Calculated properties

CoAl3 (P63/mmc) by HSE06 -> DOS within ~0.4 eV of E<sub>F</sub> 0.159 states/eV per atom
InB<sub>4</sub>Sb<sub>5</sub> (Imm2), (100) surface, d<sub>slab</sub> = 7.5 Å by HSE12 (remark: doubtful: this k-mesh is coarse for a metal) -> CBM depth below vacuum 4.14 eV
Ti<sub>4</sub>Pt<sub>4</sub>GeSi<sub>3</sub> (R3m), neutral Ti vacancy defect (VTi) (site 4 of 4), supercell size: 36 atoms by HSE06 -> theoretical widest band gap in the vicinity of the Fermi level 0.844 eV, theoretical highest occupied to lowest unoccupied eigenvalue gap 0.000 eV
NbSe<sub>2</sub> (Cm), Se-site Sb (SbSe) (site 2 of 2), 1 out of 24 by r²SCAN+D3(BJ) (remark: doubtful: the cells may differ in a second way, such as a distortion that only some of them made, so their differences needn't come from the stated change) -> DOS within ~0.4 eV of E<sub>F</sub> 0.629 states/eV per atom
Y<sub>5</sub>SnS<sub>4</sub> (I4/m), (110) surface, d<sub>slab</sub> = 12.5 Å by HSE06 -> DOS within ~0.2 eV of E<sub>F</sub> 0.360 states/eV per atom
Sc2In2GaN5 (R-3m), neutral In vacancy, 30-atom cell by PBEsol (remark: doubtful: the moment doesn't fit the electron count, so bands are partly filled on this k-mesh) -> total spin moment per cell 1.125 μ_B, maximum atom-resolved spin moment 0.288 μ_B
HgMoNiIr (I4/mmm) by PBEsol -> DOS within ~0.4 eV of E<sub>F</sub> 0.604 states/eV per atom, isotropic shear modulus μ (Hill approximation) 78.11 GPa, Young's modulus E in the Hill approximation 208.4 GPa, highest zone-center phonon frequency of the computed cell 242.7 cm-1, mixing enthalpy with respect to P4/mmm HgMoIr<sub>2</sub> and P4/mmm HgMoNi<sub>2</sub> -2.582 meV/atom, VRH Poisson's ratio 0.334
RbBa<sub>2</sub>TaO<sub>5</sub> (Immm), (100) surface, d<sub>slab</sub> = 4.0 Å by PBEsol -> surface energy σ 0.44 J m⁻²
SrNi4In2 (I4/mcm), (101) surface, 8.3 Å film by r²SCAN -> DOS within ~0.2 eV of E<sub>F</sub> 0.797 states/eV per atom
Ti4AuC2Sb (P-6m2) by r²SCAN+SOC -> DOS within ~0.4 eV of E<sub>F</sub> 0.599 states/eV per atom
EuC<sub>2</sub> (I4/mmm), (100) surface, d<sub>slab</sub> = 5.7 Å by HSE06 (remark: doubtful: it includes the strain energy of another functional's geometry) -> surface energy σ 0.94 J m⁻²
AgHS (C2/m), neutral H vacancy, 24-atom cell by MVS -> theoretical widest band gap in the vicinity of the Fermi level 1.387 eV, theoretical highest occupied to lowest unoccupied eigenvalue gap 0.000 eV
AgCu<sub>7</sub> (Cmmm) by r²SCAN -> cell length a 5.210 angstrom, cell parameter along the b axis 10.35 angstrom, c lattice constant 3.619 angstrom
chalcopyrite MgSiP2 (I-42d), Mo substituting for Mg, 25% Mo by HISS -> theoretical highest occupied to lowest unoccupied eigenvalue gap 0.949 eV
Sc<sub>2</sub>Ru<sub>3</sub>Al (Cmmm), (100) surface, d<sub>slab</sub> = 6.5 Å by HSE06 (remark: doubtful: it includes the strain energy of another functional's geometry) -> surface energy σ 2.17 J m⁻²
BaCrNiAs<sub>2</sub> (I-4m2), neutral Ba vacancy defect (VBa), 25-atom cell, μ<sub>i</sub> = μ<sub>i</sub>(pure element) by PBEsol -> formation enthalpy 2.50 eV
BaMgAsF (P4/nmm) by GW (G₀W₀@r²SCAN) -> theoretical energy gap 2.57 eV
Mg<sub>2</sub>Cd<sub>2</sub>ZnS<sub>5</sub> (Cm), Zn-site Ag (AgZn), 1 out of 5 by r²SCAN -> theoretical widest band gap in the vicinity of the Fermi level 2.075 eV, theoretical highest occupied to lowest unoccupied eigenvalue gap 0.201 eV
Co<sub>2</sub>Ag<sub>3</sub>Al<sub>3</sub> (Cm) by PET-OMat-S (machine-learned potential) (remark: without LO-TO splitting) -> highest Γ-point phonon frequency 305 cm-1
Li<sub>2</sub>CaAg<sub>2</sub>As<sub>2</sub> (R-3m) by PET-OMAD-S (machine-learned potential) -> isotropic shear modulus μ (Hill approximation) 27.27 GPa, Young's modulus E in the Hill approximation 70.04 GPa, single-crystal elastic constant C11 122.6 GPa, single-crystal elastic constant C12 52.94 GPa, single-crystal elastic constant C13 18.18 GPa, single-crystal elastic constant C33 83.45 GPa
Sc<sub>2</sub>RhGa<sub>3</sub> (P6<sub>3</sub>/mmc), Ga-site Zn (ZnGa), 1 out of 18 by HSE06 (remark: doubtful: the average over energy may be far from the value at the Fermi level itself, and can even change the other way) -> DOS within ~0.4 eV of E<sub>F</sub> 0.289 states/eV per atom
MgGa<sub>2</sub>Al<sub>2</sub> (I4/mmm), neutral Mg-on-Al antisite defect (MgAl), supercell size: 45 atoms by v2-sregTM (remark: doubtful) -> DOS within ~0.4 eV of E<sub>F</sub> 0.278 states/eV per atom
Pt3AuSb8 (R-3), (0001) surface, 7.5 Å film by r²SCAN+SOC -> work function φ 4.73 eV
TiPtS<sub>3</sub>Se (Cm) by HSE06+D3(BJ) -> theoretical widest band gap in the vicinity of the Fermi level 0.983 eV, theoretical highest occupied to lowest unoccupied eigenvalue gap 0.983 eV
Sc<sub>4</sub>AsTe<sub>2</sub>Se<sub>2</sub> (C2/m) by r²SCAN+SOC -> DOS within ~0.4 eV of E<sub>F</sub> 0.373 states/eV per atom, mixing enthalpy with respect to I4/m Sc<sub>4</sub>AsSe<sub>4</sub> and I4/m Sc<sub>4</sub>AsTe<sub>4</sub> 23.95 meV/atom
TiCaP2O8 (C2/m), As_P center, on 1 of 6 sublattice sites by HSE06 -> theoretical widest band gap in the vicinity of the Fermi level 4.151 eV, theoretical highest occupied to lowest unoccupied eigenvalue gap 4.151 eV
Zr3C2O (C2/m), F substituting for O, 1 in 6 by HSE06 -> DOS within ~0.4 eV of E<sub>F</sub> 0.217 states/eV per atom
TiMoSi<sub>4</sub> (C2/m), (001) surface, d<sub>slab</sub> = 21.2 Å by HSE03 -> DOS within ~0.2 eV of E<sub>F</sub> 0.394 states/eV per atom
Sc<sub>4</sub>HfN<sub>5</sub> (Immm), N-site B (BN) (site 3 of 3), x_B = 20% by r²SCAN -> DOS within ~0.4 eV of E<sub>F</sub> 0.272 states/eV per atom
TiNbGe (P4/nmm), (101) surface, d<sub>slab</sub> = 9.7 Å by HSE06 -> DOS within ~0.2 eV of E<sub>F</sub> 0.670 states/eV per atom
MnPd<sub>6</sub>Ni (P4/mmm), Ni-site Fe (FeNi), 1 out of 4 by r²SCAN -> DOS within ~0.4 eV of E<sub>F</sub> 0.839 states/eV per atom, spin polarization near the Fermi level -39.51 %, total spin moment per cell 31.03 μ_B, maximum atom-resolved spin moment 4.261 μ_B
TaPd (P4/mmm), (110) surface, 11.8 Å film by HSE06 (remark: doubtful: it includes the strain energy of another functional's geometry) -> surface energy σ 2.48 J m⁻²